- β-Si3N4, magnesium incorporated on the silicon sublattice, charge -1, spin 1/2, about Cs symmetry, nucleus: Mg with 4 N at 1.93 to 2.01 Å, part of the defect, 2.01 Å from the atom with the most spin: r²SCAN on HSE06 geometries quadrupole coupling eQVzz/h of ²⁵Mg 8.30 MHz, net spin on the atom (in its Voronoi cell) -0.002 electrons
- B1 MgO, oxygen-site vacancy neighboring an oxygen-site vacancy, charge +1, spin 1/2, about D2h symmetry, nucleus: Mg with 5 O at 2.05 to 2.10 Å, 3.09 Å from the atom with the most spin, mean of 4 alike: HSE06 quadrupole coupling eQVzz/h of ²⁵Mg 4.64 MHz, field-gradient asymmetry η 0.01, net spin on the atom (in its Voronoi cell) 0.074 electrons, net s spin on the atom (in its PAW sphere) 0.003 electrons, net p spin on the atom (in its PAW sphere) 0.005 electrons, net d spin on the atom (in its PAW sphere) 0.002 electrons
- zincite (ZnO), magnesium incorporated on the zinc sublattice neighboring a zinc-site vacancy, charge 0, spin 1, about C1 symmetry, nucleus: Mg with 4 O at 1.89 to 1.98 Å, part of the defect, 3.33 Å from the atom with the most spin: HSE06 quadrupole coupling eQVzz/h of ²⁵Mg -6.30 MHz, field-gradient asymmetry η 0.18, net spin on the atom (in its Voronoi cell) -0.001 electrons
- beta-Ga2O3 (C2/m, no. 12), magnesium incorporated on the gallium sublattice, charge 0, spin 1/2, on the Ga site with 6 O at a mean 2.00 Å, about C1 symmetry, nucleus: Mg with 6 O at 1.98 to 2.15 Å, part of the defect, 2.15 Å from the atom with the most spin: HSE06 quadrupole coupling eQVzz/h of ²⁵Mg 7.13 MHz, field-gradient asymmetry η 0.67, net spin on the atom (in its Voronoi cell) -0.004 electrons, net s spin on the atom (in its PAW sphere) -0.001 electrons, net p spin on the atom (in its PAW sphere) -0.001 electrons
- wurtzite GaN (P63mc, no. 186), magnesium incorporated on the gallium sublattice neighboring a nitrogen-site vacancy, charge +1, spin 1/2, about Cs symmetry, nucleus: Mg with 3 N at 1.99 to 2.01 Å, part of the defect, 3.44 Å from the atom with the most spin: PBEsol on HSE06 geometries (remark: this charge is never the stable one) quadrupole coupling eQVzz/h of ²⁵Mg 25.3 MHz, net spin on the atom (in its Voronoi cell) 0.108 electrons
- α-quartz SiO2, arsenic incorporated on the silicon sublattice neighboring magnesium incorporated on the silicon sublattice, charge 0, spin 1/2, about C1 symmetry, nucleus: Mg with 4 O at 1.81 to 1.92 Å, part of the defect, 1.9 Å from the atom with the most spin: HSE06 (remark: HSE06, which gave the structure, may spread the hole too far) quadrupole coupling eQVzz/h of ²⁵Mg -18.1 MHz, field-gradient asymmetry η 0.46, net spin on the atom (in its Voronoi cell) -0.008 electrons, net s spin on the atom (in its PAW sphere) -0.002 electrons, net p spin on the atom (in its PAW sphere) -0.003 electrons, net d spin on the atom (in its PAW sphere) -0.001 electrons
- α-Al2O3 (R-3c, no. 167), magnesium incorporated on the aluminum sublattice, charge +1, spin 1, about C1 symmetry, nucleus: Mg with 6 O at 1.94 to 2.36 Å, part of the defect, 2.36 Å from the atom with the most spin: r²SCAN on HSE06 geometries quadrupole coupling eQVzz/h of ²⁵Mg 11.0 MHz, net spin on the atom (in its Voronoi cell) 0.005 electrons